First-principles data

| Formula | Symmetry | System | Functional | m<sub>e</sub>* [m_e] |
|---|---|---|---|---|
| AuNCO | R-3 | on the lattice of AgNCO | rev-vdW-DF2 | 1.25 |